Calculated properties

## bare ($\bar{1}$11) surface of monoclinic HfO$_{2}$, F atom (bonded to N; one of 3 alike) of intact adsorbed NF3, coverage 0.76 per nm²
HSE06 ΔSCF on r2SCAN+rVV10 geometries results
remark: not checked against measurements; at best metastable, as a reacted form is lower; less sure, as electrons probably drifted into a level that the hole pulls down
F 1s binding energy shift relative to F bonded to N in gas-phase NF$_{3}$: -0.78 eV